Computed values

* bare Mo(110), surface Mo atom (bonded to 10 Mo, and to C of the adsorbate; level with the adsorbate-free surface's top heavy atom; one of 8 alike) beside the adsorbed product of the step AlMe* → Al* + Me* (earlier: AlMe3 monomer dissociates at its bond to Me, then the fragment gives Me to the face), coverage 0.89 per nm²: r2SCAN+rVV10 (remark: the product may have lower forms) length of the shortest molybdenum–molybdenum bond 2.63 Å, longest Mo-Mo bond distance 3.20 Å, molybdenum–carbon bond distance to the adsorbate 2.45 Å